compound & symmetry & system & functional & remark & highest Γ-point phonon frequency [cm-1] \\
\hline
Pb2TiRuO6 (lead titanium ruthenium oxide) & P4/mmm, #123 & - & DFT-LDA & without LO-TO splitting & 750 \\
Al2AsP & P3m1 & +3% biaxial strain in the (10-10) plane & DFT (PBE) & without LO-TO splitting & 388 \\